AlVO3 [R-3], start: HSE06
functional: G0W0@HSE06
Eg (G0W0/HSE06): 2.87 eV
G0W0/HSE06 lowest spin-allowed direct bandgap: 3.04 eV
energy separation between spin-up and spin-down conduction band minima from one-shot GW on HSE06: 0.00 eV
VBM spin splitting (G0W0, HSE06 starting point): 0.00 eV

KCdAs [P4/nmm, tetragonal]
functional: r2SCAN+rVV10
rigidity modulus: 18 GPa
Young's modulus (Y): 46 GPa

TaCoNi2 [Amm2]
functional: r²SCAN
net spin moment: 0.00 Bohr magnetons per atom

Zn₃Al₂P₂S₃ [C2, monoclinic], temperature: 300, grain: 20
functional: Boltzmann equation in PET-MAD, on a structure that the potential relaxed and DFT didn't
MLIP-BTE ⟨κ_lat⟩ at 300 K: 13.20 W m⁻¹ K⁻¹
lattice thermal conductivity along the most conductive direction at 300 K from the Boltzmann transport equation with a machine-learned potential: 14.58 W m⁻¹ K⁻¹
lattice contribution to the thermal conductivity at 300 K, minimized over direction (Boltzmann equation, ML interatomic potential): 12.28 W m⁻¹ K⁻¹
MLIP-based Boltzmann-transport lattice thermal conductivity anisotropy (highest/lowest direction) at 300 K: 1.19
directionally averaged lattice thermal conductivity κL of the isotopically pure crystal at 300 K from the phonon BTE with an ML potential: 13.48 W m⁻¹ K⁻¹
average phonon broadening relative to mode frequency at 300 K from the BTE with a machine-learning force field: 1.16 %